Calculated properties

formula	symmetry	method	mean plasma frequency [eV]
Au₄Sr₂Na	P1̄	r2SCAN, from the Fermi surface	3.24
Ti₂Si₃	Fmmm	r2SCAN, from the Fermi surface	2.34
Y₃C₂	P3̄m1	r2SCAN, from the Fermi surface	2.15
Cd₂Tl₅Te₅	C2/m	r2SCAN+rVV10, from the Fermi surface	2.18